{"formula": "the aqueous cleavage of the Ti-N bond of Ti(OH)3-NHTi(OH)3 (a cluster model of the oxidised surface of a nitride of Ti) by HO2⁻ (keeping its O-O bond)", "case": "3 further explicit waters, etchant at 1 mol/L, a path on which the metal first binds the new group", "xc": "PBE0-D3(BJ)/SMD//B3LYP-D4", "remark": "this method missed its lab check; includes the metal's uptake of water; the metal may hold too few waters; forms with a further bridge, which can be much lower, were left out", "Gibbs energy of the product complex relative to the separated reactants (25 °C) [kJ/mol]": -134.9}
{"formula": "wet-etch step in which aqueous HF2⁻ breaks the Si-O bond of the SiGe oxide model Si(OH)3-OGe(OH)3", "case": "with 3 extra explicit water molecules and 1 M etchant, via an associative route", "xc": "LC-ωPBE-D3(BJ)/SMD//B3LYP-D4", "remark": "this method missed its lab check", "Gibbs energy of the product complex relative to the separated reactants (25 °C) [kJ/mol]": 0.3}
{"formula": "Ge–O bond cleavage in Ge(OH)2F-OSiH3 (a cluster model of SiGe oxide) by H3PO4 in aqueous solution", "case": "with 3 extra explicit water molecules and 1 M etchant, via an associative route", "xc": "ωB97M-V/SMD//B3LYP-D4", "remark": "this method missed its lab check", "Gibbs energy of the product complex relative to the separated reactants (25 °C) [kJ/mol]": 23.6}
{"formula": "aqueous-phase scission of the silicon–germanium bond in SiH(OH)2-GeH3 (a molecular model for SiGe) by the HF2⁻ ion", "case": "with 3 extra explicit water molecules and 1 M etchant, via an associative route", "xc": "r2SCAN-D4/SMD//B3LYP-D4", "remark": "this method missed its lab check", "Gibbs energy of the product complex relative to the separated reactants (25 °C) [kJ/mol]": -98.0}
{"formula": "reaction of the SiGe model cluster Si(GeH3)(OH)2-GeH3 with OH⁻ and N(CH3)4⁺ in water that breaks the Si–Ge bond", "case": "with 3 extra water molecules treated explicitly, 1 mol L⁻¹ preassembled etchant, via an associative pathway", "xc": "LC-ωPBE-D3(BJ)/SMD//B3LYP-D4", "remark": "this method missed its lab check", "Gibbs energy of the product complex relative to the separated reactants (25 °C) [kJ/mol]": -108.6}
{"formula": "Si(OSiH3)2(OH)–OSiH3 + H2O (aqueous Si–O cleavage, SiO2 cluster model)", "case": "microsolvated by 3 additional waters, in pure water, associative channel", "xc": "ωB97M-V/SMD//B3LYP-D4", "remark": "this method missed its lab check", "Gibbs energy of the product complex relative to the separated reactants (25 °C) [kJ/mol]": 25.6}
{"formula": "wet-etch step in which H3PO4 in water breaks the Si-N bond of the SiBN cluster model Si(NH2)3-NHBH2", "case": "with 3 extra explicit water molecules and 1 M etchant, via an associative route", "xc": "LC-ωPBE-D3(BJ)/SMD//B3LYP-D4", "remark": "this method missed its lab check", "Gibbs energy of the product complex relative to the separated reactants (25 °C) [kJ/mol]": -52.8}
{"formula": "reaction of Si(OSiH3)2(OH)–OSiH3 (model compound for SiO2) with H3PO4 and the H3O⁺ ion that cleaves the Si–O linkage in water", "case": "with 3 extra water molecules treated explicitly, 1 mol L⁻¹ preassembled etchant, via an associative pathway", "xc": "PBE0-D3(BJ)/SMD//B3LYP-D4", "remark": "this method missed its lab check", "Gibbs energy of the product complex relative to the separated reactants (25 °C) [kJ/mol]": 27.0}
{"formula": "reaction of the Ga2O3 model cluster Ga(OH)2(H2O)-OGa(OH)2(H2O) with HF2⁻ and NH4⁺ in water that breaks the Ga–O bond", "case": "microsolvated by 3 additional H2O, c(preassociated etchant) = 1 mol/L, entering ligand first adds to the metal center", "xc": "ωB97M-V/SMD//B3LYP-D4", "remark": "this method missed its lab check; includes the metal's uptake of water; the metal may hold too few waters; forms with a further bridge, which can be much lower, were left out", "Gibbs energy of the product complex relative to the separated reactants (25 °C) [kJ/mol]": -22.5}
{"formula": "the aqueous cleavage of the Si-O bond of Si(OPO(OH)2)(OSiH3)2-OSiH3 (a cluster model of SiO2) by HF2⁻", "case": "3 further explicit waters, etchant at 1 mol/L, associative path", "xc": "r2SCAN-D4/SMD//B3LYP-D4", "remark": "this method missed its lab check", "Gibbs energy of the product complex relative to the separated reactants (25 °C) [kJ/mol]": -27.5}
{"formula": "cleavage of the Si-Si bond in the Si model cluster Si(SiH3)2(OH)-SiH3 by HO2⁻ in aqueous solution with retention of the anion's O-O bond", "case": "with 3 extra explicit water molecules and 1 M etchant, via an associative route", "xc": "ωB97M-V/C-PCM//B3LYP-D4", "remark": "this method missed its lab check", "Gibbs energy of the product complex relative to the separated reactants (25 °C) [kJ/mol]": -91.2}
{"formula": "F⁻-assisted aqueous reaction SiF3-NHSiH3 + H2O (Si–N cleavage, silicon nitride cluster model)", "case": "with 3 extra explicit water molecules and 1 M etchant, via an associative route", "xc": "LC-ωPBE-D3(BJ)/SMD//B3LYP-D4", "remark": "this method missed its lab check", "Gibbs energy of the product complex relative to the separated reactants (25 °C) [kJ/mol]": -37.9}
{"formula": "aqueous Si(OSiH3)2(NH2)-NHSiH3 + H3PO4 reaction (Si–N cleavage, silicon oxynitride cluster model)", "case": "with 3 extra explicit water molecules and 1 M etchant, via an associative route", "xc": "LC-ωPBE-D3(BJ)/SMD//B3LYP-D4", "remark": "this method missed its lab check", "Gibbs energy of the product complex relative to the separated reactants (25 °C) [kJ/mol]": -32.8}
{"formula": "Si–H oxidation in Si(SiH3)2(OH)–H (Si cluster model) by CH3CO3H(aq)", "case": "3 additional explicit water molecules, 1 M etchant, stepwise oxidation", "xc": "ωB97M-V/C-PCM//B3LYP-D4", "remark": "this method missed its lab check", "Gibbs energy of the product complex relative to the separated reactants (25 °C) [kJ/mol]": -418.9}
{"formula": "wet-etch step in which HBr in water breaks the In-As bond of the InAs cluster model In(OH)2(H2O)-AsH2", "case": "microsolvated by 3 additional H2O, c(preassociated etchant) = 1 mol/L, entering ligand first adds to the metal center", "xc": "ωB97M-V/SMD//B3LYP-D4", "remark": "this method missed its lab check; includes the metal's uptake of water; the metal may hold too few waters", "Gibbs energy of the product complex relative to the separated reactants (25 °C) [kJ/mol]": -15.7}
{"formula": "splitting of the silicon model compound Si(OH)2F-SiH3 at the Si-Si bond by the OH⁻ anion in water", "case": "with 3 extra explicit water molecules and 1 M etchant, via an associative route", "xc": "LC-ωPBE-D3(BJ)/SMD//B3LYP-D4", "remark": "this method missed its lab check", "Gibbs energy of the product complex relative to the separated reactants (25 °C) [kJ/mol]": -121.2}
{"formula": "the aqueous cleavage of the Zn-O bond of Zn(OH)(H2O)2-OZn(OH)(H2O)2 (a cluster model of an oxide of In, Ga, Zn or Sn, such as IGZO or ITO) by oxalic acid", "case": "3 further explicit waters, etchant at 1 mol/L, a path on which the metal first binds the new group", "xc": "LC-ωPBE-D3(BJ)/SMD//B3LYP-D4", "remark": "this method missed its lab check; includes the metal's uptake of water; the metal may hold too few waters; forms with a further bridge, which can be much lower, were left out", "Gibbs energy of the product complex relative to the separated reactants (25 °C) [kJ/mol]": -92.7}
{"formula": "the aqueous cleavage of the Si-O bond of Si(OH)2-O in the ring Si(OH)2O(SiH2O)3 (a cluster model of SiO2) by HF", "case": "3 further explicit waters, etchant at 1 mol/L, associative path", "xc": "r2SCAN-D4/SMD//B3LYP-D4", "remark": "this method missed its lab check", "Gibbs energy of the product complex relative to the separated reactants (25 °C) [kJ/mol]": 6.5}
{"formula": "Si-N cleavage reaction in silicon nitride wet etching by aqueous OH⁻ (model cluster Si(NH2)2F-NHSiH3)", "case": "with 3 extra explicit water molecules and 1 M etchant, via an associative route", "xc": "DLPNO-CCSD(T)/CBS//B3LYP-D4 plus ωB97M-V/SMD solvation", "remark": "this method missed its lab check", "Gibbs energy of the product complex relative to the separated reactants (25 °C) [kJ/mol]": -26.2}
{"formula": "Ge-Ge bond cleavage in GeHF2-GeH3 (a cluster model of germanium) by HF2⁻ in aqueous solution", "case": "with 3 extra explicit water molecules and 1 M etchant, via an associative route", "xc": "ωB97M-V/SMD//B3LYP-D4", "remark": "this method missed its lab check", "Gibbs energy of the product complex relative to the separated reactants (25 °C) [kJ/mol]": -3.8}
{"formula": "the aqueous cleavage of the Si-O bond of SiF3-OSi(OH)F2 (a cluster model of SiO2) by HF with H3O⁺", "case": "3 further explicit waters, etchant at 1 mol/L, its parts already together, associative path", "xc": "LC-ωPBE-D3(BJ)/SMD//B3LYP-D4", "remark": "this method missed its lab check", "Gibbs energy of the product complex relative to the separated reactants (25 °C) [kJ/mol]": 36.7}
{"formula": "aqueous-phase scission of the germanium–silicon bond in Ge(SiH3)(OH)2-SiH3 (a molecular model for SiGe) by the HF2⁻ ion", "case": "with 3 extra explicit water molecules and 1 M etchant, via an associative route", "xc": "ωB97M-V/SMD//B3LYP-D4", "remark": "this method missed its lab check", "Gibbs energy of the product complex relative to the separated reactants (25 °C) [kJ/mol]": -30.6}
{"formula": "the aqueous cleavage of the Si-Si bond of SiH2F-SiH3 (a cluster model of silicon) by F⁻", "case": "3 further explicit waters, etchant at 1 mol/L, associative path", "xc": "r2SCAN-D4/SMD//B3LYP-D4", "remark": "this method missed its lab check", "Gibbs energy of the product complex relative to the separated reactants (25 °C) [kJ/mol]": -99.3}
{"formula": "aqueous cleavage of the B-O bond of B(OH)2-OSi(OH)3 (a cluster model of borosilicate glass) by NH2OH (by its O)", "case": "with 3 extra explicit water molecules and 1 M etchant, via an associative route", "xc": "PBE0-D3(BJ)/SMD//B3LYP-D4", "remark": "this method missed its lab check", "Gibbs energy of the product complex relative to the separated reactants (25 °C) [kJ/mol]": 6.0}
{"formula": "the aqueous cleavage of the In-O bond of In(OH)2(H2O)-OGa(OH)2(H2O) (a cluster model of an oxide of In, Ga, Zn or Sn, such as IGZO or ITO) by H2O2 (keeping its O-O bond)", "case": "3 further explicit waters, etchant at 1 mol/L, a path on which the metal first binds the new group", "xc": "ωB97M-V/SMD//B3LYP-D4", "remark": "this method missed its lab check; includes the metal's uptake of water; the metal may hold too few waters; forms with a further bridge, which can be much lower, were left out", "Gibbs energy of the product complex relative to the separated reactants (25 °C) [kJ/mol]": -10.9}
{"formula": "aqueous Si(OSiH3)3-NHSiH3 + HF reaction (Si–N cleavage, silicon oxynitride cluster model)", "case": "with 3 extra explicit water molecules and 1 M etchant, via an associative route", "xc": "r2SCAN-D4/SMD//B3LYP-D4", "remark": "this method missed its lab check", "Gibbs energy of the product complex relative to the separated reactants (25 °C) [kJ/mol]": -13.5}
{"formula": "the aqueous cleavage of the Si-Si bond of Si(SiH3)2(OH)-SiH3 (a cluster model of silicon) by water", "case": "4 further explicit waters, in pure water, associative path", "xc": "ωB97M-V/C-PCM//B3LYP-D4", "remark": "this method missed its lab check", "Gibbs energy of the product complex relative to the separated reactants (25 °C) [kJ/mol]": -71.7}
{"formula": "aqueous cleavage of the Al-O bond of Al(OH)2(H2O)-OSi(OH)3 (a cluster model of a silicate of Al) by acetic acid", "case": "3 additional explicit waters, etchant concentration 1 mol/L, via initial coordination of the entering group to the metal", "xc": "ωB97M-V/SMD//B3LYP-D4", "remark": "this method missed its lab check; includes the metal's uptake of water; the metal may hold too few waters; forms with a further bridge, which can be much lower, were left out", "Gibbs energy of the product complex relative to the separated reactants (25 °C) [kJ/mol]": 4.4}
{"formula": "aqueous-phase Si-N cleavage by HF + H3PO4 in Si(NHSiH3)2(OH)-NHSiH3 (SiN cluster model)", "case": "with 3 extra water molecules treated explicitly, 1 mol L⁻¹ preassembled etchant, via an associative pathway", "xc": "r2SCAN-D4/SMD//B3LYP-D4", "remark": "this method missed its lab check", "Gibbs energy of the product complex relative to the separated reactants (25 °C) [kJ/mol]": -44.1}
{"formula": "aqueous cleavage of the Si-Si bond of SiH2(OH)-SiH2BH3⁻ (a cluster model of boron-doped silicon) by OH⁻", "case": "with 3 extra explicit water molecules and 1 M etchant, via an associative route", "xc": "ωB97M-V/C-PCM//B3LYP-D4", "remark": "this method missed its lab check; continuum solvation is poor at so high a charge", "Gibbs energy of the product complex relative to the separated reactants (25 °C) [kJ/mol]": -111.8}
{"formula": "Ge–O bond cleavage in Ge(OH)3-OSi(OH)3 (a cluster model of SiGe oxide) by HCl in aqueous solution", "case": "with 3 extra water molecules treated explicitly, 1 mol L⁻¹ preassembled etchant, via an associative pathway", "xc": "PBE0-D3(BJ)/SMD//B3LYP-D4", "remark": "this method missed its lab check", "Gibbs energy of the product complex relative to the separated reactants (25 °C) [kJ/mol]": 8.1}
{"formula": "wet-etch step in which H2SO4 in water breaks the In-As bond of the InAs cluster model In(OH)2(H2O)-AsH2", "case": "microsolvated by 3 additional H2O, c(preassociated etchant) = 1 mol/L, entering ligand first adds to the metal center", "xc": "PBE0-D3(BJ)/SMD//B3LYP-D4", "remark": "this method missed its lab check; includes the metal's uptake of water; the metal may hold too few waters", "Gibbs energy of the product complex relative to the separated reactants (25 °C) [kJ/mol]": -22.9}